4Hb-TaS2 in P63/mmc, Nb substituting for Ta (site 1 of 2), 1 in 12
functional: rVV10
substitution energy: 0.0 eV

zinc orthosilicate (Zn2SiO4) in #122, substitutional Ge impurity at the Zn site, site fraction 1/8
functional: r²SCAN+rVV10
substitution energy: 2.7 eV

Al4In2P3As3 in #156, substitutional Ga impurity at the In site (next to 3 As and 1 P), site fraction 1/8
functional: PET-OMat-S (machine-learned potential)
substitution energy: -0.5 eV

In8CoY2 in #65, substitutional Lu impurity at the Y site, site fraction 1/6
functional: PET-OMat-S (machine-learned potential)
substitution energy: 0.4 eV

Al5N4As in #8, substitutional Sn impurity at the Al site (next to 4 N), site fraction 1/15
functional: r²SCAN+SOC
remark: doubtful: it includes the strain energy of another functional's geometry
substitution energy: 4.6 eV

SnSi7C8 in #5, substitutional B impurity at the C site (site 1 of 4), site fraction 1/24
functional: GGA-PBEsol
remark: doubtful: the cell isn't fully relaxed
substitution energy: 2.0 eV

SnZnY in #194, substitutional Lu impurity at the Y site (next to 6 Zn), site fraction 1/12
functional: mBEEF
remark: doubtful: it includes the strain energy of another functional's geometry
substitution energy: 0.4 eV

Al2In2PSb3 in #1, substitutional Sn impurity at the Sb site (site 2 of 3), site fraction 1/12
functional: HSE06 hybrid DFT
remark: doubtful: it includes the strain energy of another functional's geometry
substitution energy: 1.3 eV

AgPtZr4 in #123, substitutional Ni impurity at the Pt site, site fraction 1/4
functional: PET-OMat-S (machine-learned potential)
substitution energy: 1.3 eV

VMg2I6 in #2, substitutional Cl impurity at the I site (next to 3 Mg), site fraction 1/24
functional: DFT-LDA
remark: doubtful: it includes the strain energy of another functional's geometry
substitution energy: -0.8 eV

Zr3PdCu2Al3 in P-62m, Ag substituting for Cu, 1 in 12
functional: r2SCAN meta-GGA
substitution energy: 0.7 eV

Sn3Ge8Si3 in Cm, In substituting for Ge (site 5 of 8), 1 in 16
functional: optB88-vdW
remark: doubtful: it includes the strain energy of another functional's geometry
substitution energy: 0.3 eV

Zn3Cd2MgO6 in #6, substitutional Cu impurity at the Cd site (site 1 of 2), site fraction 1/4
functional: r2SCAN meta-GGA
substitution energy: 1.3 eV

hP12-tungsten diboride in #194, substitutional Ga impurity at the W site, site fraction 1/16
functional: HSE06 hybrid DFT
substitution energy: 3.1 eV

Sr2Cu3ZnSn4 in C222, Bi substituting for Sn (site 1 of 3), 1 in 12
functional: GGA-PBEsol
substitution energy: 0.3 eV

HfPdIn in P31m, Sn substituting for In, 1 in 9
functional: rev-vdW-DF2
remark: doubtful: it includes the strain energy of another functional's geometry
substitution energy: 0.2 eV